First-principles data

When Pd4Ge3Si (Pm) is calculated with HSE06, the calculated energy gap is 0.00 eV.
We ran r²SCAN on B1 Rh3 Zn1 (P6_3/mmc, #194) and found that its mean atomic volume is 12.8 Å^3/atom.
We ran r2SCAN+U shifted to the HSE06 gap on Mn3 Ni3 O16 Te2 (Cm, #8) and found that its static refractive index n(0) is 2.39, its electronic contribution to the dielectric constant is 5.72, its real refractive index (589 nm) is 2.74, its long-wavelength Δn is 0.276, its optical anisotropy Δn (589 nm) is 0.409 and its threshold energy for direct absorption of 1 per micrometer is 2.11 eV.
Measurements on CrTi3S6 (phase not stated) find a saturation moment per atom of 0.073 μB (saturation moment, per intercalated metal atom). We ran r²SCAN on CrTi3S6 (R-3) and found that its total magnetic moment per atom is 0.00 μB per atom.